{"formula": "gaseous GeBr3I⁺", "case": "doublet, cation of: tribromoiodogermane", "xc": "ωB97X-D3(BJ)", "largest Br–Ge–I bond angle [degrees]": 113}